Simulation summary

- Au1 Cs2 (P-3m1, No. 164), (01-12)-oriented surface: r2SCAN+rVV10 work function 1.87 eV
- L21 Co2MnGe, (2 1 0)-oriented surface: r2SCAN work function 4.21 eV
- Al1 Hf1 Zn2 (P4/mmm, No. 123), (2 2 1)-oriented surface: r2SCAN work function 4.19 eV
- Hf1 N2 Ti1 (P6_3/mmc, No. 194), (10-16)-oriented surface: r2SCAN work function 3.39 eV
- Os1 Re3 Y1 Zr1 (R3m, No. 160), (11-20)-oriented surface: r2SCAN work function 3.82 eV
- RaTaO3 (Pm-3m), (110) surface: r2SCAN work function 2.71 eV
- Ho3 Pt2 (P4/mbm, No. 127), (2 0 1)-oriented surface: r2SCAN work function 3.27 eV
- Co2 Ge1 Hf1 (Cmcm, No. 63), (1 1 2)-oriented surface: r2SCAN work function 4.35 eV
- As1 Lu1 Pt1 (P-6m2, No. 187), (0001)-oriented surface: r2SCAN work function 2.51 eV
- NiRhBi4 (P2/m), (110) surface, no spin: r2SCAN work function 4.38 eV
- Si1 Ti1 Zr1 (I4/mmm, No. 139), (0 0 1)-oriented surface: r2SCAN work function 3.18 eV
- Al1 Mn1 Zr1 (Imma, No. 74), (0 1 3)-oriented surface: r2SCAN work function 3.83 eV